Simulation summary

Compound, Symmetry, System, Functional, Remark, Result
indium disilicate, C2/m, "(110) facet, 15.6 Å thick film", PBE0@PBE, -, electron affinity 4.15 eV
PdPtS4, P2/m, "isolated sheet, 1-layer slab", MACE-MPA-0 (machine-learned potential), doubtful: it includes the strain energy of another functional's geometry, energy of formation -0.24 eV per atom
TiZrHf2Si8, Pm, -, PBE, -, density of states within about 0.4 eV of the Fermi level 0.251 states/eV per atom
PtNiAl2, P21, -, MACE-MPA-0 (machine-learned potential), -, lowest optical phonon at the zone centre (negative if imaginary) 96.04 cm⁻¹
antifluorite potassium selenide, -, -, PBE, -, shear modulus (Hill average) 8.48 GPa; Young's modulus (Hill average) 21.61 GPa; elastic constant C11 29.14 GPa; elastic constant C12 9.34 GPa; elastic constant C44 7.64 GPa; Poisson's ratio (Hill average) 0.274
zinc gallate, I41/amd, "substitutional Au impurity at the Zn site, on 1 of 4 sublattice sites", PBEsol, -, substitution energy 5.24 eV
In3NAsSb, P3m1, "Se substituting for As, 1 in 4", PBE, -, lattice constant a 4.184 Å; lattice constant c 10.73 Å; mean distance from the doped site to its 4 nearest neighbours 2.745 Å; change in volume per atom 1.351 %
Au3Li, -, "(111)-oriented film, ~9 Å thick", vdW-DF-C09, doubtful, density of states within about 0.2 eV of the Fermi level 0.308 states/eV per atom